Calculated properties

orthorhombic PbHfO$_{3}$ in Pbam, neutral point defect Va$_\text{Pb}$ (8-fold site), 40-atom host supercell / PBE / net spin moment of the cell 0.016 μB / largest spin moment on one atom 0.002 μB
MoSSe, N substituting for S in a sheet, under +1% of biaxial strain in its plane, 1 in 12 / PBEsol / net spin moment of the cell 1 μB / largest spin moment on one atom 0.193 μB
Cs2O in Pnnm, N substituting for O, 1 in 8 / PBEsol / net spin moment of the cell 1 μB / largest spin moment on one atom 0.859 μB
NaLiNb2O6 in R3, N substituting for O (3-fold site), 8.33% N / PBEsol / net spin moment of the cell 0.999 μB / largest spin moment on one atom 0.482 μB
Bi4Sb2Te9, Ti substituting for Sb in a sheet, 1 in 4 / PBEsol / net spin moment of the cell 0.999 μB / largest spin moment on one atom 0.701 μB
trigonal TiSnSe$_{4}$ in P3m1, point defect Cr$_\text{Sn}$, 1 out of 4 / PBE+rVV10L+U (remark: doubtful: the moment doesn't fit the electron count, so bands are partly filled on this k-mesh) / net spin moment of the cell 2.554 μB / largest spin moment on one atom 3.231 μB
tetragonal ordered Hf$_{0.5}$Zr$_{0.5}$O$_{2}$ in P$\bar{4}$m2, point defect Sb$_\text{Zr}$, 1 out of 4 / PBE / net spin moment of the cell 0.999 μB / largest spin moment on one atom 0.241 μB
monoclinic YSc$_{2}$InN$_{4}$ in C2/m, neutral point defect Va$_\text{In}$, 32-atom host supercell / optB88-vdW (remark: doubtful: the moment doesn't fit the electron count, so bands are partly filled on this k-mesh) / net spin moment of the cell 0.868 μB / largest spin moment on one atom 0.146 μB